First-principles data

ring-C6 adsorbed on Si-terminated TaSi2(10-12), ring-C6: a ring of bare carbon atoms; optB88-vdW//rev-vdW-DF2 (remark: the same calculation in rev-vdW-DF2 missed its lab check; the surface itself rearranges); ΔE_form (ref. CH4(g) and H2(g)): 9.84 eV
Cu4Ge4Sc3 in Immm, r2SCAN structure, axes a < b < c; PBEsol + Boltzmann transport with a constant mean free path (remark: the same calculation in r2SCAN missed its lab check; a component's sign depends on the scattering that is assumed; so anisotropic that a polycrystal's value can lie far from the mean); weak-field ordinary Hall coefficient at 295 K with the magnetic field along the a axis: 9.73 ×10⁻¹⁰ m³/C; ordinary low-field Hall coefficient RH for B ∥ b at 295 K (negative for electrons): 3.60 ×10⁻¹⁰ m³/C; weak-field ordinary Hall constant at 295 K for a c-axis field (positive if hole-like): 12.0 ×10⁻¹⁰ m³/C; ordinary Hall coefficient R0 in the weak-field limit at 295 K, averaged over directions (negative for electron-like carriers): 8.44 ×10⁻¹⁰ m³/C
bare Mo(110) slab, reaction Mo(PhEt)2 → C16H19Mo* + H* (by C-H scission; Mo(PhEt)2 = bis(ethylbenzene)molybdenum) at a full inhibitor layer of ethanol (bound by EtOH → C2H5O* + ½ H2; 5.9 per nm²), less one molecule per cell,, 1.54 nm² cell; rev-vdW-DF2//r2SCAN+rVV10 (remark: not checked against measurements; the inhibitors move aside, over an unknown barrier; the reference layer relaxed to a lower form); reaction energy from the separated reactants to the adsorbed products: -0.64 eV
copper dialuminide in I4/mcm, stoichiometric crystal; r2SCAN + transition-state theory with r2SCAN vibrations (remark: this method missed its lab check on diffusion in compounds; a lower path may exist); local Arrhenius slope −kB ∂ln D/∂(1/T) at 300 °C for net-transport, non-tracer D of whole formula units along c: 1.79 eV; base-10 logarithm of the formula-unit diffusion coefficient for net, non-tracer transport parallel to c, in cm²/s, at 100 °C: -25.6; base-10 logarithm of the formula-unit diffusion coefficient for net, non-tracer transport parallel to c, in cm²/s, at 300 °C: -17.1; base-10 logarithm of the formula-unit diffusion coefficient for net, non-tracer transport parallel to c, in cm²/s, at 400 °C: -14.8; pre-exponential term of the formula-unit diffusion coefficient for net transport in the c direction (not a tracer diffusivity): 0.04 cm²/s; ΔV* of the net-transport diffusivity of whole formula units (not tracer), along c: 1.12 atomic volumes
Si(100)-(2×1) bearing one H and one OH per dimer, with the OH groups lined up along one side of the row, etch step (*Si)2(*SiH)Si(OH) + HF(g) → (*Si)(*SiH)SiF(OH) + *SiH (HF breaking the Si-Si back bond), 1.18 nm² cell; r2SCAN+rVV10; silicon-fluorine distance in the transition-state geometry, for the bond that forms: 2.56 angstrom; silicon-hydrogen distance in the transition-state geometry, for the bond that forms: 1.63 angstrom; fluorine-hydrogen distance in the transition-state geometry, for the bond that breaks: 1.62 angstrom; Si-Si interatomic distance at the saddle point, a bond the reaction breaks: 2.76 angstrom; lower bound on the imaginary frequency of the transition state: 366 cm^-1
a-In–Ga–Zn–O with cation ratio In:Ga:Zn = 3:1:2, In atom (neighbours O at 2.10, 2.10, 2.10, 2.13 and 2.24 Å; nearest metal Zn at 3.10 Å; 4.71 Å from the defect) at an O vacancy (charge +1; the missing O was bonded to 2 In and 1 Ga; nearest metals Ga at 1.7 Å, In at 2.1 Å, In at 2.4 Å, Ga at 3.4 Å and Zn at 3.5 Å); r²SCAN (remark: a learned potential made the glass; this form is never the stable one in HSE06); s-projected atomic spin population (PAW sphere): 0.004 electrons; spin-up minus spin-down p occupancy of the atom's PAW sphere: 0.004 electrons; on-site d spin population (PAW sphere): 0.001 electrons
cassiterite (tin dioxide), Mg replacing Sn, charge -1, spin 1/2, about Cs symmetry, nucleus: Sn with 6 O at 2.06 to 2.07 Å, 4.82 Å from the atom with the most spin, mean of 2 alike; DD-PBE0 on HSE06 geometries (remark: the isotropic part lacks core polarization); Fermi contact term of the ¹¹⁹Sn hyperfine interaction: 13.2 MHz; ¹¹⁹Sn dipolar hyperfine coupling T (A∥ = a_iso + 2T): -0.70 MHz
atomic Cl adsorbed on fluorinated α-Al2O3(0001), with 15.3 bridging F per nm², coverage 0.73 per nm²; HSE06-D3//r2SCAN+rVV10 (remark: not checked against measurements); E_ads (negative for stable adsorption): -0.15 eV; binding energy relative to ½ Cl2 (negative = more stable than ½ Cl2): 1.17 eV
the aqueous conversion of [MoO2(C2H3O3)(OH)(H2O)] (octahedral, singlet, ligand bound by 1 alcohol OH and 1 carboxyl O, protonated at coordinated alcohol O) to [MoO2(C2H2O3)(H2O)2] (octahedral, singlet, ligand bound by 1 alcohol O and 1 carboxyl O), balanced by liquid water; ligand, in any protonation state: glycolate; ωB97M-V/SMD//B3LYP-D4 with 12 explicit outer waters and a learned potential's vibrations (remark: not checked against measurements; unsure by about 10 kJ/mol); ΔG⦵ at 25 °C: 13.0 kJ mol⁻¹
dissociative attachment process e + HfCl3I → I⁻ + HfCl3 in the gas phase; PBE0-D3(BJ)//ωB97X-D3(BJ) (remark: not checked against measurements); thermochemical threshold Eth(0 K): 0.73 eV
the aqueous cleavage of the Si-H bond of SiH(SiH3)2-H (a cluster model of silicon) by OH⁻ with N(CH3)4⁺, 3 further explicit waters, etchant at 1 mol/L, its parts already together, associative path; ωB97M-V/C-PCM//B3LYP-D4 (remark: this method missed its lab check); Gibbs energy change ΔG for forming the prereaction complex from the separated reactants at 25 °C: 32.1 kJ mol⁻¹; Gibbs energy of activation Δ‡G for TS1 measured from the isolated reactants (formation of the Si-O bond, 25 °C): 35.7 kJ mol⁻¹; ΔG(INT1, adduct) at 25 °C relative to separated reactants: 19.8 kJ mol⁻¹; second-intermediate free energy referenced to the free reactants (bond broken, entering group bonded to the centre, 25 °C): 45.5 kJ mol⁻¹; Gibbs free energy of the product complex relative to the separated reactants at 25 °C: -59.0 kJ mol⁻¹
aluminum nitride, Ti replacing Al, with the pure elements as reservoirs; rev-vdW-DF2 with HSE06 band edges (remark: not checked against measurements); formation energy ΔEf with the Fermi level at the center of the bandgap: 0.57 eV; most stable charge state with the Fermi level at midgap: 1 e